Computed values

Within DFT (r2SCAN), C on O's site next to La on Hf's site in HfO2 (Pca21) (charge +1, at a 4-fold site of O, C1 symmetry, atom: the defect's C, with 2 O, 3 Hf and 1 La as neighbours) is found to have a single-atom (Einstein) wavenumber (stiffest axis, with all other atoms held) of 785 cm-1, a single-atom (Einstein) wavenumber (middle axis, with all other atoms held) of 665 cm-1 and a single-atom (Einstein) wavenumber (softest axis, with all other atoms held) of 522 cm-1.